Within r²SCAN, the (101) surface of ZrO2 in P42/nmc (5.9 Å film) is found to have an ionisation energy of 6.9 eV.
Within GGA-PBE, the (010) surface of Pb6SeS5 in C2/m (12.8 Å film) is found to have an ionisation energy of 4.6 eV.
Within GGA-PBEsol, the (010) surface of NaLi2Sc3N3Cl3 in Cm (5.0 Å film) is found to have an ionisation energy of 4.9 eV.
Within HSE06@PBE, the (110) face of ordered Si$_{0.5}$Sn$_{0.5}$ in F-43m (H-terminated 6.4 Å slab) is found to have a computed smallest valence-to-conduction band gap at the same k-point of 2.039 eV.
Within MACE-MPA-0 (machine-learned potential), neutral V$_{S}$ (next to 3 In) in a sheet of ordered In$_{0.5}$Ga$_{0.5}$S (36-atom cell, chemical potentials of the pure elements) is found to have a formation energy E$_{f}$ of 1.9 eV.
Within GGA-PBE, the (110) surface of TaNb3 in Fm-3m (4.7 Å film) is found to have a workfunction of 4.4 eV.
A neutral Nb-on-Ti antisite (next to 12 Co, 2 Nb and 2 Ti) in Ti2NbCo8Al in Pmm2 (24-atom cell, from the pure elements) was studied in r²SCAN (remark: doubtful: it includes the strain energy of another functional's geometry), where its formation energy E$_{f}$ equals 0.6 eV.
Within GGA-PBE, the (110) face of B2 HfRu (thickness t = 6.8 Å) is found to have an average DOS within approximately ±0.2 eV of the Fermi level of 0.619 states/eV per atom.
Within GGA-PBEsol, the (110) face of ordered PbSe$_{0.8}$Te$_{0.2}$ in C2/m (thickness t = 8.2 Å) is found to have a mean nearest-neighbor separation of 2.843 Å, a geometric slab thickness excluding atomic radii of 7.160 Å and a minimum nearest-neighbour distance of 2.741 Å.
Neutral V$_{Zr}$ (next to 6 N) in HfZr$_{4}$CN$_{4}$ in C2/m (cell size N$_{atoms}$ = 30) was studied in GGA-PBE, where its average DOS within approximately ±0.4 eV of the Fermi level equals 0.241 states/eV per atom.
The (0001) surface of Cu3Sn in P63/mmc (6.4 Å film) was studied in GGA-PBEsol, where its γ$_{surf}$ equals 1.2 J/m2.
In experiments on Sb (R-3m), the work function is 4.5 eV. Within GGA-PBE, the (0001) face of rhombohedral Sb in R-3m (thickness t = 7.3 Å) is found to have a workfunction of 4.1 eV.
Within GGA-PBE, the (010) face of C54 TiSi$_{2}$ in Fddd (thickness t = 10.2 Å) (remark: doubtful: it includes the strain energy of another functional's geometry) is found to have a γ$_{surf}$ of 1.9 J/m2.
Zr$_{3}$WCo$_{2}$Si$_{3}$ in Amm2 was studied in PW91, where its computed electronic band gap equals 0.0 eV.
The (110) surface of Mg3La in Fm-3m (7.9 Å film) was studied in GGA-PBEsol, where its γ$_{surf}$ equals 0.9 J/m2.
Li$_{2}$BiSbO$_{6}$ in R3 was studied in vdW-DF-cx, where its bulk modulus B$_{0}$ equals 72 GPa.
ordered Mg$_{0.2}$Cd$_{0.8}$S$_{0.8}$Te$_{0.2}$ in I-4m2 was studied in LAK, where its computed smallest valence-to-conduction band gap at the same k-point equals 1.335 eV.
The (110) face of CsRbPt$_{3}$S$_{4}$ in Fmm2 (thickness t = 11.0 Å) was studied in PET-MAD-S 1.6 (machine-learned potential), where its γ$_{surf}$ equals 0.8 J/m2.
The (110) face of 3C-SiC (H-terminated 15.5 Å slab) was studied in LDA, where its ionisation energy equals 5.2 eV.
Within r²SCAN, ThAu in Cmcm ((001) biaxial strain, ε$_{∥}$ = +1.5%) is found to have an average DOS within approximately ±0.4 eV of the Fermi level of 0.946 states/eV per atom.
The (110) surface of zinc-blende MgSe in F-43m (10.5 Å film) was studied in PBE+D3(BJ), where its ionisation energy equals 6.2 eV.
I$_{Te}$ in a sheet of HfSiTe (at an equibiaxial in-plane strain of +0.5%, 1 of every 8 replaced) was studied in rev-vdW-DF2 (remark: doubtful), where its workfunction equals 4.6 eV.
Within GGA-PBE, P$_{Si}$ (site 1 of 3) in ordered Ge$_{0.125}$Si$_{0.875}$ in R3 (biaxial ε$_{∥}$ = -1.5% in (0001) ({111} in cubic indices), 1/28 substitution) is found to have an average DOS within approximately ±0.4 eV of the Fermi level of 0.185 states/eV per atom.
Within r²SCAN, ordered Hf$_{0.5}$Ti$_{0.5}$NbO$_{4}$ in Pmmm is found to have an average DOS within approximately ±0.4 eV of the Fermi level of 0.391 states/eV per atom.